{"compound": "SnPb4S4Se", "space_group": "Imm2, #44", "method": "HISS+SOC", "calculated minimum direct energy gap [eV]": 0.252}
{"compound": "(001)-oriented rock salt strontium polonide surface", "system": "16.9 Å film", "method": "r2SCAN+SOC", "ionization potential [eV]": 3.85}
{"compound": "CuC4N2H4Cl2", "space_group": "C2/m, #12", "system": "atomically thin sheet, 3 layers", "method": "rVV10", "hole effective mass mh* harmonically averaged over directions [m0]": 1.718, "max. atomic spin moment ms [μB]": 0.543}
{"compound": "AlSr3O4F", "space_group": "I4/mcm, #140", "system": "Cd substitutional on Al, 1 in 4", "method": "r2SCAN", "a [Å]": 6.790, "cell length c [Å]": 11.46, "average nearest-neighbor distance at the 4-coordinate dopant site [Å]": 2.097, "change in average atomic volume [%]": 3.373}
{"compound": "CoNi3", "space_group": "P6_3/mmc, #194", "method": "PBEsol", "aggregate shear-wave velocity VS [km s⁻¹]": 3.132, "elastic Debye temperature θD [K]": 478.6}
{"compound": "ZnCaTeO5", "space_group": "C2/c, #15", "system": "neutral missing Zn atom, 32-atom cell, from the pure elements", "method": "r2SCAN", "energy of formation [eV]": 6.81}
{"compound": "CuAu3Mg2", "space_group": "Cmmm, #65", "method": "PET-MAD-S 1.6 (machine-learned potential)", "ΔEf [eV/atom]": -0.43}
{"compound": "(110)-oriented post-perovskite magnesium metagermanate surface", "space_group": "Cmcm, #63", "system": "10.8 Å film", "method": "r2SCAN+rVV10", "ionization potential [eV]": 6.45}
{"compound": "(100)-oriented Ga2Ag2SSe3 surface", "space_group": "C2, #5", "system": "5.4 Å film", "method": "HISS", "EA [eV]": 4.11}
{"compound": "Ni4Cu5", "space_group": "I4/mmm", "method": "BEEF-vdW", "near-Fermi-level density of states (DOS, window half-width ≈ 0.4 eV) [states/eV per atom]": 1.137, "spin polarisation of the electronic states near the Fermi level [%]": -12.50, "max. atomic spin moment ms [μB]": 0.129}
{"compound": "VHf4N4", "space_group": "I4/m, #87", "method": "PET-OMat-S (machine-learned potential)", "bulk elastic modulus [GPa]": 211}
{"compound": "A15 IrV3", "space_group": "Pm-3n, #223", "method": "r2SCAN+SOC", "near-Fermi-level density of states (DOS, window half-width ≈ 0.4 eV) [states/eV per atom]": 0.726}
{"compound": "In4Ga4Se7Te", "space_group": "P1", "method": "M06-SX", "calculated widest DOS gap near the Fermi level EF [eV]": 0.819, "calculated E_LUMO − E_HOMO [eV]": 0.819}
{"compound": "PtPdCo6Ti8", "space_group": "P2/m, #10", "method": "r2SCAN", "magnetization M [Bohr magnetons per atom]": 0.42}
{"compound": "InGa2Te3", "space_group": "Cm", "method": "r2SCAN+rVV10", "electron band mass [m0]": 0.21}
{"compound": "HfSeH2", "space_group": "R3m, #160", "method": "N12", "calculated widest DOS gap near the Fermi level EF [eV]": 0.556, "calculated E_LUMO − E_HOMO [eV]": 0.556}
{"compound": "Ga2AlZr6N3", "space_group": "C2/m, #12", "method": "PET-OMat-S (machine-learned potential)", "ΔEf [eV/atom]": -1.13}
{"compound": "Zr3C2Si", "space_group": "P6_3/mmc, #194", "system": "neutral missing C atom, 36-atom cell", "method": "PBEsol", "near-Fermi-level density of states (DOS, window half-width ≈ 0.4 eV) [states/eV per atom]": 0.354}
{"compound": "SnInBaH", "space_group": "P3m1, #156", "method": "r2SCAN", "ΔEf [eV/atom]": -0.59}
{"compound": "Ca5GaGe2", "space_group": "I4/mcm", "method": "HSE06", "near-Fermi-level density of states (DOS, window half-width ≈ 0.4 eV) [states/eV per atom]": 0.489}
{"compound": "(10-10)-oriented Sn2TaTi3 surface", "space_group": "P-3m1, #164", "system": "8.1 Å film", "method": "r2SCAN", "γ_surf [J/m^2]": 1.77}
{"compound": "(001)-oriented InHBr surface", "space_group": "C2/m, #12", "system": "8.9 Å film", "method": "PBEsol", "EA [eV]": 2.85}
{"compound": "BeGeAs2", "space_group": "I-42d", "system": "(110) surface, 11.4 Å film", "method": "MS2", "EA [eV]": 4.71}
{"compound": "Ga3BN2P2", "space_group": "P3m1", "system": "neutral Ga vacancy (site 2 of 3), 32-atom cell, from the pure elements", "method": "r2SCAN+D4", "energy of formation [eV]": 0.89}